ωB97M-V/SMD//B3LYP-D4 with no outer waters run on binding of C3H4O4 to [B(OH)3] in water to give [B(C3H3O4)(OH)2(H2O)], ligand, in any protonation state: malonate (remark: not checked against measurements, and ωB97M-V/SMD's mean absolute error on binding constants is 8.1 log units) finished: logarithmic equilibrium constant log K at 25 °C = -8.6, standard Gibbs free energy of reaction at 25 °C = 49.2 kJ mol⁻¹
LAK ΔSCF on r²SCAN geometries run on a-InGaZnO (In:Ga:Zn = 2:1:1), Ga atom (with a share of the trapped electrons; neighbours O at 1.82, 1.85 and 1.89 Å; nearest metal In at 2.89 Å; 1.63 Å from the defect) at an O vacancy (charge 0; the missing O was bonded to 2 In and 1 Ga; nearest metals Ga at 1.6 Å, In at 1.7 Å, In at 2.2 Å, Zn at 3.8 Å and In at 3.9 Å) (remark: not checked against measurements; a learned potential made the glass) finished: EB(Ga 2p) − ⟨EB(Ga 2p, defect-free film)⟩ = -0.07 eV
r²SCAN+rVV10 run on polar o-ZrO2 with 3.12% of the cations replaced by Mg and 1.56% of the O sites left vacant as compensation, (111)-oriented film at 0% biaxial strain, single Zr31MgO63 special quasirandom structure finished: cell volume divided by the number of cation sites = 33.93 Å3, mean polar displacement of the anions from their fluorite sites = 0.273 Å, in-plane film stress, averaged over the two in-plane directions (tensile > 0) = 0.3 GPa
B2GP-PLYP-D3(BJ)//ωB97X-D3(BJ) run on gaseous Si(CH2SiMe3)F3, name: trifluoro(trimethylsilylmethyl)silane (remark: the ion is at best metastable; a dipole-bound anion wouldn't show in this basis) finished: EA_ad = -0.91 eV
r²SCAN+rVV10 run on free-standing (112) slab of tetragonal (P42/nmc) ZrO2 with 8 cation layers, indexed with a = 3.6 Å, b = 3.6 Å, c = 5.2 Å, 1 × (3 O → 2 N) per face per 37 Å² cell (remark: not checked against measurements; it may have no barrier to the lower form; only metastable) finished: cation interlayer distance d_7,8, counted from the higher-vacuum-level face = 1.518 Å
r²SCAN+rVV10 run on (101) surface of α-cristobalite SiO2 with a single-silanol density of 4.9 nm⁻², etch step (*O)3TiF + HF(g) → (*O)2TiF2···*OH (HF adding across the Ti-O back bond; Ti in place of the reacting Si atom), in-plane cell area of 1.63 nm² finished: vibrational zero-point correction to ΔE‡ with respect to the pre-reaction adsorption complex = -0.07 eV, ΔZPE (separated reactants → TS) = 0.01 eV, ZPE correction to E_ads (before reaction) = 0.08 eV, zero-point term in the energy of reaction, referenced to the separated reactants = 0.11 eV
PBEsol run on 180° ferroelectric domain wall lying in the (31-40) plane of wurtzite CuBr, array of kinks spaced 3.5 cells apart on an IDB*, wall moves as the kinks move, +3% equibiaxial strain in the (0001) plane (remark: not checked against measurements) finished: domain-wall energy = 16.3 mJ/m², energy barrier for domain-wall motion by one step, per unit area = 23.1 mJ/m², domain-to-domain polarization change, ΔP = 54.2 μC/cm²
HSE06 run on isolated Au adatom on a freestanding 2H-phase MoS2 monolayer biaxially stretched by 2% (remark: such sites, shapes and spins missed their lab check) finished: μ_spin, net, at charge +1 = 0.0 Bohr magnetons, nearest-neighbour Au–S distance in charge state +1 = 2.25 Å, z(Au) − z(outer atomic plane), charge state q = +1 = 2.19 Å, Bader partial charge on the Au atom, cell charge +1 = 0.35 e, μ_spin, net, at charge 0 = 1 Bohr magnetons, nearest-neighbour Au–S distance in charge state 0 = 2.37 Å